First-principles data

cesium rubidium bromide CsRb2Br3 (P-3m1, No. 164); DFT-LDA; hole effective mass (harmonic mean over directions): 1.129 mₑ; shear modulus (VRH average): 7.56 GPa; VRH Young's modulus: 19.97 GPa; elastic stiffness c11: 28.81 GPa; elastic stiffness c12: 10.54 GPa
InAlSTe (Pm, No. 6); DFT (PBEsol); ΔHf: -0.42 eV atom⁻¹
Nb-Ta-Mo compound Nb2TaMo (Pmmm, No. 47); DFT-LDA (remark: without LO-TO splitting); highest phonon wavenumber at q = 0 (without LO–TO splitting): 242 cm^-1
nickel tantalum antimonide Ni6TaSb (Cmmm, No. 65); PET-OMat-S (machine-learned potential); ΔHf: -0.21 eV atom⁻¹
33R-SiC (R3m), +1.5% biaxial strain in the (0001) plane; PBEsol+D3(BJ); calculated E_gap: 1.81 eV; vs expt.: unstrained SiC (33R, R3m): band gap = 3.0 eV
HfZr3CN3 (Pm-3m); DFT (PBEsol); density of electronic states g(E) within roughly 0.2 eV on either side of the Fermi level: 0.282 states/eV per atom; shear modulus (VRH average): 172.2 GPa; VRH Young's modulus: 424.9 GPa; elastic stiffness c11: 581.1 GPa; elastic stiffness c12: 108.8 GPa; elastic stiffness c44: 139.0 GPa
Sr4CdPbP2As2 (Pm, No. 6); SCAN; calculated E_gap: 0.93 eV
Mo-Pt-Ni compound MoPtNi2 (I4/mmm, No. 139); rev-vdW-DF2; atomic volume: 13.0 Å³/atom